epsilon-TiH2, +0.8% (001) biaxial strain by PET-OMAD-S (machine-learned potential) => min. optical phonon freq. at Γ (imag. as negative) 1140 cm⁻¹
HfCrFe2 in P4/mmm by PET-MAD-S 1.6 (machine-learned potential) => min. optical phonon freq. at Γ (imag. as negative) 91.96 cm⁻¹